DFT results

When C10H8I2F2N2Pt (space group P-1) (at 0.5 GPa) is calculated with HSE06+D3(BJ) (remark: doubtful), the harmonic mean of the directional hole effective masses is 2.121 m0.
When CaCu2Te2 (space group P-3m1) is calculated with SevenNet-0 (machine-learned potential), the formation energy is -0.65 eV per atom.
When AuAgS4 (space group P2/c) (+3% biaxial strain in the (001) plane) is calculated with HSE, the length of lattice vector a is 8.284 Å, the b-axis lattice constant is 4.519 Å, the unit-cell parameter c is 8.498 Å, the ρ_calc is 5.386 g cm⁻³, the average nearest-neighbor distance ⟨dNN⟩ is 2.185 Å and the shortest S–neighbor distance in the first coordination shell is 2.038 Å.
When ordered In0.5Ga0.5Sb (space group P4/mmm) is calculated with LDA, the average volume per atom is 25.3 Å³/atom.
When Ca2MnO3 (space group Immm) is calculated with PET-OMat-S (machine-learned potential), the average volume per atom is 13.2 Å³/atom.
When Cd3Mg2Se3TeS (space group Cm) is calculated with BEEF-vdW, the harmonic mean of the directional hole effective masses is 0.529 m0.
When TaAu6Ag (space group C2/m) is calculated with SevenNet-l3i5 (machine-learned potential), the lowest optical phonon frequency at Γ (imaginary shown as negative) is 45.44 cm-1.
We ran r²SCAN on TaCoSe5 (space group Cmcm) (remark: doubtful: it includes the strain energy of another functional's geometry) and found that its formation energy is -0.51 eV per atom.